Simulation summary

We ran r2SCAN+rVV10 on Mo(CO)6 adsorbed on a full inhibitor layer of ethanethiol (bound by EtSH + OH* → C2H5S* + H2O; 4.5 per nm²), less one molecule per cell, on amorphous Al2O3 with 7.2 OH per nm² (1.11 nm² cell) (remark: one patch of a glass that a learned potential made; the slab has a lower form) and found that its shortest distance from the molecule's O to the surface's H is 2.21 Å, its height of the precursor's Mo above the undisturbed layer's top heavy atom is 1.7 Å and its net Bader charge of the adsorbed molecule is -0.04 e.
We ran r2SCAN+rVV10 on MoO2Cl2 adsorbed on a full inhibitor layer of trichloro(propyl)silane (bound by Si(nPr)Cl3 + H* → SiC3H7Cl2* + HCl; 2.6 per nm²), less one molecule per cell, on amorphous Si3N4 film surface with NH2 and NH site densities of 4.3 and 4.3 nm⁻², respectively (surface cell area 1.16 nm²) (remark: one patch of a glass that a learned potential made; the slab has a lower form) and found that its shortest distance from the molecule's O to the surface's H is 2.23 Å, its height of the precursor's Mo above the undisturbed layer's top heavy atom is 0.1 Å and its net Bader charge of the adsorbed molecule is -0.03 e.